Computed values

At the DFT (r2SCAN) level, monoclinic TlAg2SrF8 (space group P2/m) shows a Curie point of 30 K, a mean-field critical temperature of 96 K, a Weiss temperature θW of 96 K and a width of the magnon spectrum of 198 meV. According to hybrid DFT (HSE06), triclinic CsCuInP6O18 (space group P-1) has a calculated direct gap Eg^dir of 4.53 eV. At the r²SCAN+rVV10 level, TbBrCl2 (space group C2/m) shows a Tb–Cl nearest-neighbor distance of 2.65 angstrom and a Tb–Br nearest-neighbor distance of 2.80 angstrom. According to r²SCAN+rVV10, rhombohedral Ba8BiSb3Br4 (space group R-3m) has a ΔE_hull of 34 meV atom⁻¹, an atomisation energy per atom of 3.94 eV/atom, a crystal density of 4.95 g/cm3 and a SOC-corrected formation energy of -1.768 eV/atom. At the DFT (r2SCAN) level, monoclinic Pd2Ag4Au5 (space group C2/m) shows a cell volume per atom of 17 A^3/atom. At the hybrid DFT (HSE06) level, triclinic rubidium sesquioxide (space group P1) shows a calculated band-gap energy of 0.0 eV. At the r²SCAN+U level, monoclinic CaV(PO4)2 (space group C2/m) shows a largest sphere-integrated spin magnetisation of 0.81 μB. According to DFT (r2SCAN), triclinic KPtS2O9 (space group P-1) has a formation energy per atom of -1.3 eV/atom. According to DFT (r2SCAN), orthorhombic ScCuSn2 (space group Cmcm) has an avg. Bader vol. (Sc) of 14.1 Å³, an avg. Bader vol. (Cu) of 17.4 Å³ and an avg. Bader vol. (Sn) of 27.2 Å³. At the r²SCAN shifted to the HSE06 gap level, tetragonal Cd2OS (space group I-42d) shows an index of refraction at 589 nm for light polarized perpendicular to the c-axis of 2.46 and a refractive index along the c axis at 589 nm of 2.37. According to DFT (r2SCAN), cubic V2W (space group Fd-3m) has an absorptive part of the interband relative permittivity at 0.5 eV of 23, an absorptive part of the interband relative permittivity at 0.75 eV of 35, an absorptive part of the interband relative permittivity at 1 eV of 41, an absorptive part of the interband relative permittivity at 1.25 eV of 32, an absorptive part of the interband relative permittivity at 1.5 eV of 39 and an absorptive part of the interband relative permittivity at 2 eV of 39. At the DFT (r2SCAN) level, tin-119 Mössbauer spectra of rhombohedral CaNi2Sn (space group R-3m) shows a Sn isomer shift relative to CaSnO3 or SnO2 of 1.53 mm/s, an electric quadrupole splitting at the tin nucleus of -2.00 mm/s, a Vzz(Sn) of 24.1 ×10²¹ V/m² and a ηQ(Sn) of 0.00. At the DFT (r2SCAN) level, tetragonal Al2GeS (space group I-42d) shows a bulk elastic modulus of 69 GPa. At the r²SCAN+U level, monoclinic Ba2YWO6 (space group C2/m) shows an electron effective mass m* of 0.79 mₑ. According to DFT (r2SCAN), orthorhombic Y2IrAgGa4 (space group Amm2) has a real part of the relative permittivity at 633 nm of 2.1 and an imaginary part of the dielectric function at 633 nm of 19. At the DFT (r2SCAN) level, orthorhombic MgHfZnIn (space group Pmmm) shows a calculated band gap in the presence of spin-orbit coupling of 0.00 eV.